Simulation summary

Crystal & Space group & System & Functional & Result \\
\hline
barium disulfide & Immm & biaxial ε$_{∥}$ = +2.4%, (010) plane & WC & strain energy E$_{s}$ 8.179 meV per atom; half-trace of the in-plane stress tensor (compression negative) 1.772 GPa \\
BaCu & R$\bar{3}$m & - & SevenNet-l3i5 (machine-learned potential) & formation energy per atom -0.10 eV per atom \\
Na4Au2PBi & Amm2 & - & PBEsol+D3(BJ)-ATM+SOC & softest optical mode frequency at q = 0 (negative if unstable) 47.86 cm^-1 \\
Ba$_{2}$ZnTe$_{2}$F$_{2}$ & P$\bar{4}$m2 & - & r2SCAN & calculated bandgap 1.95 eV \\